First-principles data

compound, space group, system, functional, electron affinity (EA) [eV]
β-copper tetraiodomercurate(101) surface, No. 121, film thickness 10.8 Å, LDA, 3.91